4H-GaSe, -2% strain applied along the [11̄00] axis by PET-OMat-S+D3(BJ) (machine-learned potential) (remark: without LO-TO splitting) -> top zone-centre optical mode 303 cm⁻¹ [experiment: unstrained GaSe (ε, P-6m2): highest zone-centre phonon 308 cm⁻¹ (298 K, A1' mode, Raman)]
monoclinic HfMgN₄Sc₂ in P2/m by PBEsol -> frequency of the lowest Γ-point optical mode (negative values denote imaginary frequencies) 132.4 cm⁻¹
tetragonal HfSiTa in P4/nmm by r2SCAN-L -> density of electronic states g(E) within roughly 0.4 eV on either side of the Fermi level 0.419 states/eV per atom
tetragonal Bi₂O₂Te in I4/mmm, (001) biaxial strain, ε = +1.6% by r2SCAN -> cell volume per atom 20.7 Å³ per atom
monoclinic SSeSn in P2/m by r2SCAN+D3(BJ) -> mean distance between the tin site and the 6 closest atoms 2.641 Å
orthorhombic BrI₃K₂Sn in Immm by LDA -> hole effective mass (harmonic mean over directions) 0.086 m_0
HgZnTe2 in I-42d, at 3 GPa by HSE06 -> unit cell dimension a 6.235 Å, unit-cell edge length c 12.39 Å, crystallographic density Dx 7.184 g/cm^3, mean nearest-neighbour (NN) spacing 2.654 Å, min. Te–1NN distance 2.612 Å, longest Te bond length in the first coordination shell 2.783 Å
Al7AsSb6 in R3m by MS1 (remark: doubtful: it includes the strain energy of another functional's geometry) -> ΔEf -0.27 eV/atom
orthorhombic Al₄As₃N in Amm2 by PET-OMAD-S (machine-learned potential) (remark: without LO-TO splitting) -> top zone-centre optical mode 543 cm⁻¹
trigonal CuIr₂ in P3̄m1 by PBEsol -> direction-averaged resistivity scaling figure of merit (ρ0λ) 5.942 10⁻¹⁶ Ω m², basal-plane ρλ 5.798 10⁻¹⁶ Ω m², ρλ along the c-axis 6.252 10⁻¹⁶ Ω m², Poisson's ratio from the Hill-averaged bulk and shear moduli 0.283, polycrystalline P-wave velocity 5.194 km s⁻¹, S-wave velocity of the polycrystalline material 2.857 km s⁻¹
Pt6CdAg3 in Pm, +2.25% biaxial strain in the (010) plane, other dimensions held by HSE12s -> theoretical VBM–CBM gap 0.00 eV
monoclinic AsCa₃I₂MgP in Pm by PET-MAD-S 1.6+D3(BJ) (machine-learned potential) -> cell volume per atom 28.7 Å³ per atom
CaPdNiP2 in I-4m2, +3.6% uniaxial strain along [001], other dimensions held by PBEsol+DMFT -> theoretical VBM–CBM gap 0.00 eV
rhombohedral AlZn₃ in R3̄m by PBEsol (remark: without LO-TO splitting) -> top zone-centre optical mode 261 cm⁻¹
monoclinic Al₄As₃InNP in Cm by BLYP -> average electron effective mass 0.14 m_0
tetragonal Cu₂MgSiTe₄ in I4̄2m by r2SCAN -> hole effective mass (harmonic mean over directions) 0.297 m_0